W (bcc) sigma-5 (210)[001] symmetric tilt boundary containing Ru, solute concentration at the boundary of 1 atom/0.90 nm² | RPBE (remark: the same calculation in r2SCAN missed its lab check) | E_seg at the most favorable segregation site, relative to a substitutional site in bulk W (negative if bound) -1.38 eV